When the (100) surface of orthorhombic dicesium trisulfide (Cs<sub>2</sub>S<sub>3</sub>) (#36) (3.9 Å thick film) is calculated with vdW-DF-C09, the calculated VBM–CBM gap is 1.6 eV.
When a neutral N-site vacancy in anti-NiAs-type niobium nitride (niobium-rich, 36 atoms/cell) is calculated with SevenNet-0 (machine-learned potential), the defect formation energy is -0.5 eV.
When BC8 germanium(110) surface (slab thickness 4.9 Å, H-passivated) is calculated with PBE, the E<sub>vac</sub> − E<sub>VBM</sub> is 4.9 eV.
We ran HSE06@PBE on an atomically thin sheet of rhombohedral ordered In<sub>0.5</sub>Ga<sub>0.5</sub>Se<sub>0.5</sub>Te<sub>0.5</sub> (#160) (3 monolayers) and found that its calculated VBM–CBM gap is 0.7 eV.